Computed values

| formula | symmetry | theory | result |
|---|---|---|---|
| strontium nickel copper silicide (SrNiCuSi) | P6̄m2, no. 187 | PET-OMat-S (machine-learned potential) | GH 32.28 GPa; aggregate Young's modulus Y (VRH) 84.01 GPa; elastic tensor component C11 168.9 GPa; elastic tensor component C12 60.79 GPa; elastic tensor component C13 26.64 GPa; elastic tensor component C33 100.6 GPa |
| SrLa2ZrO6 | R3 | DFT (PBEsol) | GH 47.33 GPa; aggregate Young's modulus Y (VRH) 124.2 GPa; elastic tensor component C11 222.8 GPa; elastic tensor component C12 121.0 GPa |
| Ga₂Al₂NP₃ | Cm, no. 8 | DFT (PBEsol) | GH 56.66 GPa; aggregate Young's modulus Y (VRH) 143.3 GPa; Poisson's ratio (Hill) 0.264; calculated Vickers hardness (empirical relation) 8.556 GPa; vL (polycrystal) 7.026 km s⁻¹ |
| KIrTeSe | C2/m, no. 12 | MACE-MPA-0 (machine-learned potential) | GH 22.85 GPa; aggregate Young's modulus Y (VRH) 58.95 GPa; highest phonon frequency at q = 0 for the cell used in the calculation 187.7 cm-1; E_mix (ref. KIrTe₂ and KIrSe₂, both R3̄m) 27.36 meV per atom; Poisson's ratio (Hill) 0.290; vL (polycrystal) 3.322 km s⁻¹ |
| cesium rubidium calcium hydride (CsRb₃Ca₂H₈) | Amm2, no. 38 | MACE-MPA-0+D3(BJ) (machine-learned potential) | GH 13.77 GPa; aggregate Young's modulus Y (VRH) 34.63 GPa; highest phonon frequency at q = 0 for the cell used in the calculation 1329 cm-1; E_mix (ref. Cs₂CaH₄ and Rb₂CaH₄, both I4/mmm) 2.515 meV per atom; Poisson's ratio (Hill) 0.258; vL (polycrystal) 3.943 km s⁻¹ |
| Ca₃LaInSnGe₄ | Pm, no. 6 | SevenNet-l3i5 (machine-learned potential) | GH 18.87 GPa; aggregate Young's modulus Y (VRH) 50.11 GPa; highest phonon frequency at q = 0 for the cell used in the calculation 187.0 cm-1; E_mix (ref. La₄InSnGe₄ and Ca₄InSnGe₄, both P4/m) -3.214 meV per atom; Poisson's ratio (Hill) 0.328; vL (polycrystal) 3.774 km s⁻¹ |
| calcium magnesium fluoride (CaMgF₄) | I4₁md, no. 109 | DFT (PBEsol) | GH 26.49 GPa; aggregate Young's modulus Y (VRH) 71.45 GPa; E_mix (ref. MgF₂ and CaF₂, both P42/mnm) 31.29 meV per atom; Poisson's ratio (Hill) 0.349; vL (polycrystal) 6.242 km s⁻¹; transverse wave speed cT in a polycrystalline solid 3.008 km s⁻¹ |
| Ga₇AlP₄As₄ | R3m, no. 160 | GFN1-xTB (tight binding) | GH 34.26 GPa; aggregate Young's modulus Y (VRH) 87.05 GPa; elastic tensor component C11 114.9 GPa; elastic tensor component C12 41.08 GPa; elastic tensor component C13 33.71 GPa; elastic tensor component C33 121.7 GPa |
| Rb3Li3Zn2CdS6 | F222 | PET-MAD-S 1.6 (machine-learned potential) | GH 17.78 GPa; aggregate Young's modulus Y (VRH) 44.45 GPa; highest phonon frequency at q = 0 for the cell used in the calculation 423.7 cm-1; E_mix (ref. RbLiCdS₂ and RbLiZnS₂, both I4̄m2) -2.532 meV per atom; Poisson's ratio (Hill) 0.250; vL (polycrystal) 3.910 km s⁻¹ |
| ZnPb3Se4 | Pm-3m | DFT (LDA) | GH 32.18 GPa; aggregate Young's modulus Y (VRH) 82.23 GPa; highest phonon frequency at q = 0 for the cell used in the calculation 121.6 cm-1; Poisson's ratio (Hill) 0.278; vL (polycrystal) 3.546 km s⁻¹; transverse wave speed cT in a polycrystalline solid 1.968 km s⁻¹ |
| titanium tantalum selenide (TiTaSe₄) | C2/m, no. 12 | PET-OMAD-S (machine-learned potential) | GH 28.09 GPa; aggregate Young's modulus Y (VRH) 70.97 GPa; highest phonon frequency at q = 0 for the cell used in the calculation 265.4 cm-1; Poisson's ratio (Hill) 0.263; vL (polycrystal) 3.732 km s⁻¹; transverse wave speed cT in a polycrystalline solid 2.116 km s⁻¹ |
| Mg-Rh-In compound MgRh₃In₂ | P4/mmm, no. 123 | PET-MAD-S 1.6 (machine-learned potential) | GH 75.02 GPa; aggregate Young's modulus Y (VRH) 189.5 GPa; elastic tensor component C11 217.7 GPa; elastic tensor component C12 96.00 GPa; elastic tensor component C13 87.97 GPa; elastic tensor component C33 219.5 GPa |
| BaSrPtO3 | C2/m | MACE-MPA-0 (machine-learned potential) | GH 42.09 GPa; aggregate Young's modulus Y (VRH) 109.2 GPa; Poisson's ratio (Hill) 0.297; vL (polycrystal) 4.368 km s⁻¹; transverse wave speed cT in a polycrystalline solid 2.345 km s⁻¹; elastic-constant Debye temperature TD 303.7 K |
| barium strontium thallium iodide (BaSrTl₂I₆) | R3, no. 146 | DFT (PBEsol) | GH 2.93 GPa; aggregate Young's modulus Y (VRH) 8.27 GPa; elastic tensor component C11 20.98 GPa; elastic tensor component C12 15.89 GPa |
| MnIrCoAl | F-43m | SevenNet-0 (machine-learned potential) | GH 37.32 GPa; aggregate Young's modulus Y (VRH) 105.6 GPa; elastic tensor component C11 226.9 GPa; elastic tensor component C12 194.5 GPa; elastic tensor component C44 64.56 GPa; Poisson's ratio (Hill) 0.414 |
| magnesium silver titanium sulfide (MgAg₂TiS₄) | I4̄, no. 82 | PET-OMat-S+D3(BJ) (machine-learned potential) | GH 8.29 GPa; aggregate Young's modulus Y (VRH) 23.84 GPa; elastic tensor component C11 74.42 GPa; elastic tensor component C12 59.80 GPa; elastic tensor component C13 58.40 GPa; elastic tensor component C33 69.07 GPa |